Simulation summary

[optB86b-vdW on r2SCAN geometries] RhSi (space group Pnma), vacancy-mediated cobalt diffusion, on Rh's site, paired with a vacancy of Rh, axes b < a < c, rich limits set by the pure elements or spontaneous vacancies, ignoring other compounds (remark: the same calculation in r2SCAN missed its lab check; an upper bound; diffusion in real samples may be far faster): Q with thermal equilibrium vacancies (Rh-rich limit) = 5.52 eV, Q with thermal equilibrium vacancies (Si-rich limit) = 3.95 eV
[RPBE on r2SCAN geometries] Ni₂Si (space group Pnma), vacancy-mediated rhodium diffusion, on Ni's site, paired with a vacancy of Ni, axes b < a < c, rich limits set by the pure elements or spontaneous vacancies, ignoring other compounds (remark: the same calculation in r2SCAN missed its lab check; diffusion in real samples may be far faster): Q with thermal equilibrium vacancies (Ni-rich limit) = 2.15 eV, Q with thermal equilibrium vacancies (Si-rich limit) = 1.38 eV
[PBEsol on r2SCAN geometries] Ta₂AlC (space group P6₃/mmc), vacancy-mediated osmium diffusion, on Al's site, paired with a vacancy of Al (remark: the same calculation in r2SCAN missed its lab check; diffusion in real samples may be far faster): activation energy for diffusion including the vacancy formation energy relative to bulk aluminum = 4.09 eV
[optB86b-vdW on r2SCAN geometries] Os (space group P6₃/mmc), vacancy-mediated zinc diffusion, on Os's site, paired with a vacancy of Os (remark: the same calculation in r2SCAN missed its lab check on differences between solutes): activation energy for diffusion including vacancy formation, thermal equilibrium vacancies = 5.80 eV, activation energy for diffusion with a frozen-in vacancy concentration = 2.50 eV
[PBEsol on r2SCAN geometries] NiSi₂ (space group Fm3̄m), vacancy-mediated silicon self-diffusion, self-diffusion, rich limits set by the pure elements or spontaneous vacancies, ignoring other compounds (remark: the same calculation in r2SCAN missed its lab check; an upper bound; diffusion in real samples may be far faster): Q with thermal equilibrium vacancies (Ni-rich limit) = 1.27 eV, Q with thermal equilibrium vacancies (Si-rich limit) = 1.95 eV
[optB86b-vdW on r2SCAN geometries] Mo₃Si (space group Pm3̄n), vacancy-mediated zinc diffusion, on Mo's site, paired with a vacancy of Mo, rich limits set by the pure elements or spontaneous vacancies, ignoring other compounds (remark: the same calculation in r2SCAN missed its lab check; an upper bound; diffusion in real samples may be far faster): Q with thermal equilibrium vacancies (Mo-rich limit) = 3.87 eV, Q with thermal equilibrium vacancies (Si-rich limit) = 3.46 eV
[PBEsol on r2SCAN geometries] NbAl₃ (space group I4/mmm), vacancy-mediated bismuth diffusion, on Al's site, paired with a vacancy of Al, rich limits set by the pure elements or spontaneous vacancies, ignoring other compounds (remark: the same calculation in r2SCAN missed its lab check; diffusion in real samples may be far faster): Q with thermal equilibrium vacancies (Nb-rich limit) = 1.94 eV, Q with thermal equilibrium vacancies (Al-rich limit) = 2.50 eV
[r²SCAN] VN (space group P6̄m2), vacancy-mediated iridium diffusion, on V's site, paired with a vacancy of V, rich limits set by the pure elements or spontaneous vacancies, ignoring other compounds (remark: this method missed its lab check; diffusion in real samples may be far faster): Q with thermal equilibrium vacancies (V-rich limit) = 6.79 eV, Q with thermal equilibrium vacancies (N-rich limit) = 4.08 eV
[optB86b-vdW on r2SCAN geometries] Hf (space group P6₃/mmc), vacancy-mediated magnesium diffusion, on Hf's site, paired with a vacancy of Hf (remark: the same calculation in r2SCAN missed its lab check on differences between solutes): activation energy for diffusion including vacancy formation, thermal equilibrium vacancies = 3.20 eV, activation energy for diffusion with a frozen-in vacancy concentration = 0.87 eV
[optB86b-vdW on r2SCAN geometries] Ti₃SiC₂ (space group P6₃/mmc), vacancy-mediated lithium diffusion, on Si's site, paired with a vacancy of Si (remark: the same calculation in r2SCAN missed its lab check; diffusion in real samples may be far faster): activation energy for diffusion including the vacancy formation energy relative to bulk silicon = 3.19 eV
[RPBE on r2SCAN geometries] TiC (space group Fm3̄m), vacancy-mediated cadmium diffusion, on C's site, paired with a vacancy of C, rich limits set by the pure elements or spontaneous vacancies, ignoring other compounds (remark: the same calculation in r2SCAN missed its lab check; diffusion in real samples may be far faster): Q with thermal equilibrium vacancies (Ti-rich limit) = 2.79 eV, Q with thermal equilibrium vacancies (C-rich limit) = 3.29 eV
[RPBE on r2SCAN geometries] Nb4N3 (space group I4/mmm), Ta migration by the vacancy mechanism, on Nb's site, paired with a vacancy of Nb, rich limits set by the pure elements or spontaneous vacancies, ignoring other compounds (remark: the same calculation in r2SCAN missed its lab check; diffusion in real samples may be far faster): Q with thermal equilibrium vacancies (Nb-rich limit) = 4.61 eV, Q with thermal equilibrium vacancies (N-rich limit) = 3.24 eV
[r²SCAN] RuTi (space group Pm3̄m), vacancy-mediated tin diffusion, on Ti's site, paired with a vacancy of Ti, rich limits set by the pure elements or spontaneous vacancies, ignoring other compounds (remark: this method missed its lab check; an upper bound; diffusion in real samples may be far faster): Q with thermal equilibrium vacancies (Ru-rich limit) = 4.73 eV, Q with thermal equilibrium vacancies (Ti-rich limit) = 6.43 eV
[r²SCAN] TiN (space group Fm3̄m), vacancy-mediated potassium diffusion, on Ti's site, paired with a vacancy of Ti, rich limits set by the pure elements or spontaneous vacancies, ignoring other compounds (remark: this method missed its lab check; diffusion in real samples may be far faster): Q with thermal equilibrium vacancies (Ti-rich limit) = 5.79 eV, Q with thermal equilibrium vacancies (N-rich limit) = 3.57 eV
[RPBE on r2SCAN geometries] Ru2Al3 (space group I4/mmm), Hf migration by the vacancy mechanism, starting from Hf on Ru's site and a vacancy of Ru, whose lowest pair has Hf moved to Al's site, rich limits set by the pure elements or spontaneous vacancies, ignoring other compounds (remark: the same calculation in r2SCAN missed its lab check; an upper bound; diffusion in real samples may be far faster): Q with thermal equilibrium vacancies (Ru-rich limit) = 4.97 eV, Q with thermal equilibrium vacancies (Al-rich limit) = 3.28 eV
[PBEsol on r2SCAN geometries] Ti₂AlN (space group P6₃/mmc), vacancy-mediated cadmium diffusion, on Al's site, paired with a vacancy of Al (remark: the same calculation in r2SCAN missed its lab check; diffusion in real samples may be far faster): activation energy for diffusion including the vacancy formation energy relative to bulk aluminum = 3.88 eV
[RPBE on r2SCAN geometries] TiSi (space group Pnma), Pt migration by the vacancy mechanism, on Ti's site, paired with a vacancy of Ti, axes b < c < a, rich limits set by the pure elements or spontaneous vacancies, ignoring other compounds (remark: the same calculation in r2SCAN missed its lab check; diffusion in real samples may be far faster): Q with thermal equilibrium vacancies (Ti-rich limit) = 5.66 eV, Q with thermal equilibrium vacancies (Si-rich limit) = 4.19 eV
[r²SCAN] RuAl (space group Pm3̄m), vacancy-mediated beryllium diffusion, on Al's site, paired with a vacancy of Al, rich limits set by the pure elements or spontaneous vacancies, ignoring other compounds (remark: this method missed its lab check; an upper bound; the vacancy wasn't relaxed in its final electronic state; diffusion in real samples may be far faster): Q with thermal equilibrium vacancies (Ru-rich limit) = 5.49 eV, Q with thermal equilibrium vacancies (Al-rich limit) = 6.92 eV